Calculated properties

Calculations on a Si atom (bonded to 3 O at 1.61 to 1.63 Å and 1 Si at 2.36 Å; 1.4 Å from the defect's centre; 3.5 Å into the amorphous SiO2 from the interface at the C face (000-1) of 4H-SiC) at an O vacancy (charge 0; 3.4 Å into the amorphous SiO2 from the interface at the C face (000-1) of 4H-SiC) in a stack of nitrided SiO2 layer on the basal faces of 4H-SiC with HSE06 ΔSCF (remark: atoms' shifts narrowly missed their lab check; one small model of the interface; the frozen core made Si's shifts 12% too large in test molecules; includes this model's interface dipole) yield a Si 2p core-level shift relative to the mean binding energy inside defect-free 4H-SiC of 1.72 eV. Calculations on GaN in the flat-layer P6_3/mmc-type hexagonal structure (planarity imposed), with Zn on 8.33% and Ge on 8.33% of cation sites (stress-free, one quasi-random Ga40Zn4Ge4N48 cell) with LDA (remark: not checked against measurements) yield a unit-cell dimension a of 3.279 angstrom and a lattice constant c of 4.668 angstrom. Calculations on a Zn atom (bonded to 4 O; 2.08 Å from the defect) at an O vacancy (charge 0; the missing O was bonded to 2 In and 2 Zn; nearest metals In at 1.7 Å, In at 2.0 Å, Zn at 2.1 Å, Zn at 2.5 Å and In at 3.6 Å) in non-crystalline In-Zn oxide of metal composition In:Zn = 1:1 with r²SCAN (remark: such values missed their lab check; a learned potential made the glass) yield a ⁶⁷Zn NMR quadrupolar coupling parameter C_Q of 26.3 MHz and an asymmetry parameter of the nuclear quadrupole interaction of 0.11. Calculations on a C atom (in a molecule with no bond to the surface; bonded to H and 2 C; one of 4 alike) of intact adsorbed benzotriazole on a-SiO2 (4.1 OH/nm²) (coverage 0.69 per nm²) with HSE06 ΔSCF on r²SCAN+rVV10 geometries (remark: not checked against measurements; one small patch, and a learned potential made the glass; the surface is metastable, as it has a lower form) yield a core-level C 1s binding-energy shift (relative to C bonded to H and 2 C in gaseous benzotriazole, a mean over 4 such atoms) of -0.57 eV. With G0W0@ωB97X-D3(BJ)//ωB97X-D3(BJ), we obtain for gaseous CuFCl (name: chlorofluorocopper) (remark: not checked against measurements) an ionisation energy of occupied level 1, counted from the highest, degenerate levels grouped of 11.9 eV, an ionisation energy of occupied level 2, counted from the highest, degenerate levels grouped of 13.3 eV, an ionisation energy of occupied level 3, counted from the highest, degenerate levels grouped of 13.4 eV, an ionisation energy of occupied level 4, counted from the highest, degenerate levels grouped of 14.0 eV, an ionisation energy of occupied level 5, counted from the highest, degenerate levels grouped of 14.6 eV and an ionisation energy of occupied level 6, counted from the highest, degenerate levels grouped of 15.3 eV. Calculations on the reaction Ge-Se + CH3OH → Ge-OCH3 + H-Se of one molecule with one Ge-Se bond in amorphous phase of GeSe (lowest found in a search over such bonds) with r²SCAN+rVV10 (remark: this method missed its lab check on reaction energies; a learned potential made the glass) yield an energy of the product minus that of the free molecule plus the empty glass of 0.41 eV. With HSE06//r²SCAN+rVV10, we obtain for the reaction HCl(g) → HCl(surface, split or whole) on 4H-SiC(11-20), originally bare, with an adsorbed HCl density of 11.2 nm⁻² (1.07 nm² cell) (remark: r2SCAN+rVV10 missed its lab check on metals; a rebuilt layer, which a real surface needn't reach) an average reaction energy from zero to this coverage of -2.25 eV and a mean ΔE_rxn from 7.5 nm⁻² up to this coverage of -0.32 eV. Calculations on cleavage through a sheet of As on Si sites in the (001) plane of MoSi2 (I4/mmm) (C11b structure, 2.44 As per nm² or 1 per 4 primitive cells of the plane, neutral cell, cut between atomic planes 1.33 Å apart, with Si outermost on both sides) with r²SCAN (remark: not checked against measurements) yield a relaxed ΔW_sep per As atom (bulk-to-surface E_seg, negative if embrittling) of -1.65 eV, a relative change in relaxed cleavage energy compared with the pristine crystal of -13.1 % and a relaxed work of separation W_sep (both surfaces combined) of 4.28 J/m2. Calculations on the etch step *Zn + *OH + HF(g) → *Zn-F + H2O(g) (HF turning OH into H2O) on hydroxylated wurtzite ZnO(10-10), with 3.0 terminal OH, 3.0 bridging OH and 3.0 H2O per nm² (1.34 nm² cell) with rev-vdW-DF2//r²SCAN+rVV10 (remark: not checked against measurements) yield a reactant adsorption energy (negative if bound) of -0.80 eV, an E(separated products) − E(separated reactants) of -0.29 eV, an energy of reaction from infinitely separated reactants to surface-bound products prior to desorption of -0.96 eV and an energy required to desorb the volatile reaction product of 0.67 eV. Calculations on the gas-phase reaction of IrCl3 with CH4 giving the oxidative-addition product IrH(CH3)Cl3 with PBE0-D3(BJ) on a saddle from the learned potential OrbMol-v2 (remark: not checked against measurements; DFT didn't confirm this saddle; strong spin-orbit coupling is left out) yield a relative electronic energy of the singlet TS for step 1 of 2 (separated reactants taken as zero) of 41.6 kJ/mol and a relative electronic energy of the singlet TS for step 2 of 2 (separated reactants taken as zero) of 52.3 kJ/mol. Calculations on the N-Zr pair (N_O–Zr_La) in hexagonal La2O3 (charge +3, spin 1/2, on the O site with 4 La at a mean 2.39 Å, about C1 symmetry, nucleus: Zr with 5 O at 2.08 to 2.17 Å and 1 N at 2.25 Å, part of the defect, 2.25 Å from the atom with the most spin) with HSE yield a ⁹¹Zr quadrupole coupling constant CQ of -35.5 MHz, a nuclear quadrupole coupling asymmetry η of 0.79, a net unpaired spin inside the atomic Voronoi polyhedron of -0.002 electrons, a Ns↑ − Ns↓ in the atom's PAW sphere of -0.001 electrons and a d-orbital spin population in the atom's PAW sphere of -0.004 electrons. Calculations on Cu at an interstitial site in Bi3SbTe6 (#166) (an ordered alloy) with HSE06 + a hydrogenic model with r²SCAN's band mass (remark: a lower state may be missing; spin-orbit coupling matters here, and is left out; less sure for a partly filled d or f shell; this method missed its lab check) yield a charge-state transition level (1+/0) referenced to the VBM of 0.72 eV and a donor ionization energy (1+/0) of 0.00 eV. With RPBE//r²SCAN+rVV10, we obtain for the etch step (*N)2(*NH)Ti(NH2) + HCl(g) → (*N)2(*NH)TiCl + NH3(g) (HCl replacing NH2; Ti in place of the reacting Si atom) on β-Si3N4(0001) with 6.0 NH2 and 6.0 NH per nm² (1.50 nm² cell) (remark: r2SCAN+rVV10 missed its lab check on barriers; a higher saddle may lie on the way; the saddle covers only a later part of the step; the saddle covers only part of the step) a backward barrier from the surface-bound products of 0.19 eV. With LAK on r²SCAN geometries, we obtain for an O atom (bonded to 2 In and 1 Ga at 1.85 to 2.09 Å) in amorphous In-Ga oxide (In:Ga = 1:1) (defect-free, quenched sample 8) (remark: such values missed their lab check; a learned potential made the glass) a nuclear quadrupole coupling constant C_Q of ¹⁷O of 4.62 MHz. Calculations on the band of the in-plane vibration of H bonded to three Mo (mixed with the up-and-down vibration of H bonded to three Mo; 2 modes per cell) at the reacting site after the step SiH4 → SiH3* + H* on bare molybdenum (110) substrate (1.1 nm² cell) with rev-vdW-DF2 (remark: such values missed their lab check in r2SCAN+rVV10; the product may have lower forms) yield a mean harmonic wavenumber weighted by IR intensity of 743 cm⁻¹. With GGA-PBEsol, we obtain for TaSi2 (#180) (C40 structure, in tension along [0001], other stresses relaxed) (remark: past the first instability in r2SCAN) a true tensile stress σ at ε = 17.5% of 37.4 GPa, a true tensile stress σ at ε = 20% of 37.8 GPa, a true tensile stress σ at ε = 22.5% of 37.4 GPa and a true tensile stress σ at ε = 25% of 36.0 GPa.